Computed values

- 2H-MoTe2 (P63/mmc) with Ge on 2.08% of the Te sites (5.4×10²⁰ cm⁻³), bulk layered crystal, periodic array of neutral dopants, at the undoped r2SCAN+rVV10 lattice, no spin-orbit coupling: TASK on r²SCAN+rVV10 geometries (remark: not checked against measurements) undoped-host energy of the K conduction-band valley measured from the conduction band minimum 0.027 eV, shift on doping of the K conduction valley relative to the conduction band minimum 0.023 eV, depth of the valence valley at K below the valence band edge in the undoped host 0.040 eV, change upon doping in how far the K valence valley lies below the VBM 0.005 eV